HSE06 on r2SCAN geometries run on a-InGaZnO (In:Ga:Zn = 1:4:1), O atom (neighbours Ga at 1.91 Å (which has 5 O), In at 2.06 Å (5 O), In at 2.15 Å (5 O); 3.54 Å from the defect) at an O vacancy (charge 0; the missing O was bonded to 1 In, 2 Ga and 1 Zn; nearest metals Ga at 1.5 Å, Zn at 1.8 Å, In at 2.3 Å, Ga at 2.8 Å and Zn at 3.1 Å) (remark: such values missed their lab check; a learned potential made the glass; the sign means little, as η is near 1) finished: ¹⁷O NMR quadrupolar coupling parameter C_Q = -3.85 MHz, quadrupole asymmetry parameter η = 0.95
transition-state theory with Eckart tunneling on PBE0-D3(BJ)//ωB97X-D3(BJ) run on homogeneous gas-phase protolytic reaction between WOF4 and HBr producing WOBrF3 and HF (remark: the same calculation in ωB97M-V missed its lab check on rates) finished: log10 of the high-pressure-limit rate constant (cm³ molecule⁻¹ s⁻¹) at 100 °C = -19.5, log10 of the high-pressure-limit rate constant (cm³ molecule⁻¹ s⁻¹) at 200 °C = -18.1, log10 of the high-pressure-limit rate constant (cm³ molecule⁻¹ s⁻¹) at 300 °C = -17.2, log10 of the high-pressure-limit rate constant (cm³ molecule⁻¹ s⁻¹) at 400 °C = -16.6
r2SCAN run on SiO2 on strained Si0.5Ge0.5(001), lattice-matched in-plane to Si, Si dangling bond (backed by two Si and one Ge, a centre of the Pb family) near the interface, 0.9 Å into the Si0.5Ge0.5 from interface 1, total charge 0, reaction: Si-H + H′2 → Si-H′ + HH′ (remark: one path at one site in one model; the products have a lower arrangement; the same calculation in HSE06 missed its lab check) finished: reverse barrier = 2.39 eV, reaction energy ΔEr (EFS − EIS) = 0.09 eV
RPBE run on GaN (P63mc), ordered alloy with Sc on 1 of 8 Ga sites, wurtzite structure, neutral Ga7ScN8 cell of symmetry P3m1 finished: average lattice constant a (per host unit cell) = 3.285 Å, average c-axis length normalized to the host unit cell = 5.311 Å
HSE06 run on O vacancy in amorphous In–Si–O with a cation ratio In:Si of 5:1, O site coordinated to 3 In, mean of 5 sites (remark: a learned potential made the glass; not checked against measurements) finished: minimum activation energy for a single vacancy jump, charge state +2 = 0.49 eV
r2SCAN molecular dynamics run on (100) surface of silicon, initially bare with p(2×2) buckled dimers, after addition of 13.5 fluorine atoms per square nanometer, one impact of a neutral 25 eV Xe atom, impinging along the normal, aimed 0.1 Å from the highest Si, with the line 1.30 Å from an F atom 0.8 Å over the top and 1.50 Å from an F atom 0.6 Å over the top, surface at 0 K (remark: one trajectory, not a mean) finished: shortest distance reached between the projectile and any fluorine atom = 2.20 Å, shortest distance reached between the projectile and any silicon atom = 1.96 Å, highest recoil energy among the slab's silicon atoms = 5.99 eV, highest recoil energy among the slab's fluorine atoms = 2.72 eV
DD-RSH-CAM run on 1T-HfS2 (P-3m1), Cd on Hf's site finished: nearest-neighbour distance dNN of Cd (neighbour: S), charge 0 = 2.48 Å, displacement of Cd from the lattice site in charge state 0 = 0.56 Å, nearest-neighbour distance dNN of Cd (neighbour: S), charge -1 = 2.64 Å, displacement of Cd from the lattice site in charge state -1 = 0.01 Å
HSE06 run on alpha-quartz GeO2, S_O, spin state with total moment 0 μB for defect charge +2 and 1 μB for defect charge +1, metastable form of the defect at charge +2 (remark: the same atoms are lower as another defect) finished: (2+/+) thermodynamic transition level above the valence band edge = 1.17 eV, (2+/+) thermodynamic transition level below the conduction band edge = 4.42 eV
r2SCAN+rVV10 run on w-ZnO(0001) parallel-plate capacitor (IrAl(110) plates, shorted, V = 0), t = 8 cation planes, IrAl (CsCl type) strained to film, abrupt, single-domain, planes numbered along +P (remark: not checked against measurements; the electrode is strained by up to 6.5%; an electrode reconstructed) finished: Fermi-level density of states of cation layer 1 = 0.028 per eV per cation, Fermi-level density of states of cation layer 2 = 0.0020 per eV per cation, Fermi-level density of states of cation layer 3 = 0.00042 per eV per cation, Fermi-level density of states of cation layer 4 = 0.00020 per eV per cation, Fermi-level density of states of cation layer 5 = 0.00015 per eV per cation, Fermi-level density of states of cation layer 6 = 0.00045 per eV per cation
LC-ωPBE-D3(BJ)/SMD//B3LYP-D4 run on the aqueous cleavage of the Si-Si bond of SiHF2-SiH3 (a cluster model of silicon) by water (helped by NH3), 3 further explicit waters, etchant at 1 mol/L, an alternative to the lowest path found, associative path (remark: this method missed its lab check) finished: Gibbs energy of activation at 25 °C taken as the largest increase from the reactants or any preceding minimum = 74.8 kJ mol⁻¹
rev-vdW-DF2 run on CHCHCHC* + O* → CCHCHC* + OH* step on the (100) surface of Rh finished: stretched C-H bond length in the TS geometry (bond breaking) = 1.35 Å, dTS(H-O), forming bond = 1.34 Å, imaginary frequency of the transition state (magnitude, rigid slab) = 1559 cm⁻¹, net charge on the adsorbate at the saddle point (Bader partitioning) = -1.17 e, ΔZPE‡ (forward) = -0.11 eV
RPBE run on diffusion of the Mo self-interstitial along the coincidence interface of tetragonal MoSi2(110) with N-terminated wurtzite AlN(000-1), 4:9 coincidence cell, rotation angle 0.1°, AlN strained by -2.8% and -3.1% (remark: the same calculation in r2SCAN missed its lab check; an idealized interface; the defect's lowest form includes an antisite, and might come apart) finished: energy barrier to migration along [-111] = 2.09 eV, in-plane diffusion barrier normal to [-111] = 2.09 eV, lowest activation energy for migration along the boundary minus that in the bulk = 0.83 eV, migration barrier in the easiest direction minus the bulk's, plus the segregation energy = -5.67 eV
rev-vdW-DF2 with HSE06 band edges run on ordered Ga0.75Al0.25P (P-43m), Cr_i, ordered structure, atoms exchanged with the bulk elements (remark: a lower state may be missing; not checked against measurements) finished: defect formation energy at mid-gap = 2.38 eV, lowest-formation-energy charge state at midgap = 1 e
HSE06 (partly with r2SCAN force constants) + T-matrix and Boltzmann transport run on zinc-blende AlAs, Ge_As, within the relaxation time approximation at 300 K, 1 × 10^20 defects per cm^3, each with charge +1 and 2 unpaired electrons, no scattering by free carriers (remark: the same calculation in r2SCAN missed its lab check on dopants that give free carriers; the defect's scattering is probably a little low; leaves out scattering by the defect's spin or reorientation; rough, as its electronic state depends on the k-points) finished: vibrational frequency below which modes carry 50% of the phonon heat flux = 1.6 THz, phonon mean free path (MFP) at which cumulative κ reaches 50% of the total = 220 nm
r2SCAN-D4//ωB97X-D3(BJ) run on gaseous BMe3(SMe2), name: (dimethyl sulfide)trimethylboron (remark: not checked against measurements; the ion is at best metastable; a dipole-bound anion wouldn't show in this basis) finished: adiabatic EA (anion relaxes to weakly associated fragments) = 0.06 eV
r2SCAN on r2SCAN+rVV10 geometries run on bare (1-102) surface of α-Al2O3, surface Al atom (bonded to 5 O, and to Cl of the adsorbate; 0.1 Å below the adsorbate-free surface's top heavy atom) beside reacted HCl (split into Cl (on Al) and H (on O)), surface coverage 0.82 nm⁻² (remark: other products may be lower) finished: Bader charge on Al in the ground state = 2.50 e, Bader charge on core-ionised Al, counting the hole's positive charge = 2.86 e
PBEsol run on rock salt GaN with Ca on 33.3% of the cation sites and Nb on 16.7% of the cation sites, stress-free, one quasi-random Ga24Ca16Nb8N48 cell (remark: the same calculation in HSE06 missed its lab check) finished: calculated energy band gap (counting any defect levels) = 1.4 eV
r2SCAN+rVV10//rev-vdW-DF2 run on reaction Ru(cymene)(tmm)* → Ru(cyclo[C(C(CH3)2)CHCHC(CH3)CHCH])(tmm)* + H* on Ru(0001) precovered with 7.5 O per nm², 1.59 nm² cell, cymene: p-cymene, tmm: trimethylenemethane (remark: the same calculation in rev-vdW-DF2 missed its lab check on clean surfaces' barriers; the barrier may be too high, as the path starts above the reactants' lowest state; any barrier to entering the layer is left out) finished: transition-state energy referenced to the vapor-phase reactant = -0.73 eV
r2SCAN+rVV10 run on single rhenium adatom on the clean tantalum-terminated (0001) surface of θ-TaN, adsorbed without reacting with the surface (remark: this method missed its lab check; the program warned about an electronic state; the slab's magnetism may be an artefact) finished: energy released on adsorbing a free atom from vacuum (positive if exothermic) = 6.94 eV
r2SCAN+rVV10 run on hydrogenated amorphous carbon (a-C:H, 36 at.% H, C96H54 cell), reaction C-C + HBr → C-Br + H-C of one molecule with one C-C bond, at one 1.55 Å bond picked for a low product, with the attacked C bonded to 1 H and 2 C, and the leaving C to 1 H and 3 C at angles of 103°, 114° and 117° to the bond, in the product (remark: the glass is a bond-switching model; the molecule splits at another bond first) finished: d(C_attacked–C_leaving) = 3.97 Å, distance from the molecule-derived Br to the attacked C site = 1.86 Å, distance between the Br of the molecule and the transferred H = 2.95 Å, interatomic distance between the departing C and the migrating H = 1.10 Å
PBEsol run on diffusion of the pair of substitutional P and a vacancy on Si sites along the (011) twin boundary in MnP-type NiSi (remark: not checked against measurements) finished: energy of the defect at the boundary minus that of the same defect in bulk NiSi = -0.31 eV
r2SCAN+rVV10 run on bare TiN(100), reaction SiH2(NEt2)2 → SiH2(NEt2)* + NEt2* (dissociative adsorption), 1.16 nm² cell (remark: crowded by its periodic images; its electronic state is in doubt) finished: Bader charge on the reacting Ti atom in the transition state = 1.93 e, Bader charge on the reacting Si atom in the transition state = 2.96 e, Bader charge on the reacting N atom in the transition state = -1.18 e
LAK on r2SCAN geometries run on amorphous Ga-Zn oxide (Ga:Zn = 5:1), H atom (neighbours Ga at 1.55 Å (which has 4 O); nearest O at 2.35 and 2.44 Å) at interstitial H (charge -1; as H on metal; nearest metals Ga at 1.6 Å, Ga at 2.3 Å, Ga at 2.6 Å, Ga at 3.0 Å and Ga at 3.2 Å) (remark: such values missed their lab check, which had only other elements; a learned potential made the glass; usually not the lowest form at this charge) finished: ²H quadrupole coupling constant C_Q = 0.081 MHz, quadrupole asymmetry parameter η = 0.19
harmonic transition-state theory on RPBE//rev-vdW-DF2 run on Ir(acac)3* → Ir(CH3C(O)CC(CH3)O)(acac)2* + H* step on iridium (111) bearing 11.2 adsorbed Al atoms per nm², 1.61 nm² cell, acac: acetylacetonate (remark: the surface itself rearranges; the layer rearranges into a higher form than its reference, and a lower one may exist; the search may have missed a lower arrangement of the layer; may be too fast, as any rise to the separated fragments isn't counted) finished: base-10 logarithm of the reactive sticking coefficient at 300 °C = -25.1